vdW-DF-C09 gives Ca2CN2I2 [C2/m] a formation energy from the elements of -1.54 eV atom⁻¹. DFT-r2SCAN predicts that PdPtNi2GeSi [P4mm, tetragonal] (-2.4% uniaxial strain along [110], other dimensions held) (remark: without LO-TO splitting) has a highest-frequency Γ mode without LO–TO splitting of 426 cm^-1. DFT-r2SCAN predicts that Ba4PBiO [I4mm, tetragonal] has a frequency of the lowest Γ-point optical mode (negative values denote imaginary frequencies) of 32.11 cm^-1. DFT (LDA) predicts that KScC2O6 [R-3, rhombohedral] has an electron effective mass of 1.07 mₑ.